Computed values

[LAK] Zr2AsPTeSe (Cm) (remark: doubtful: it includes the strain energy of another functional's geometry): energy of mixing from Zr2As2TeSe and Zr2P2TeSe in the Imm2 structure = 0.197 meV/atom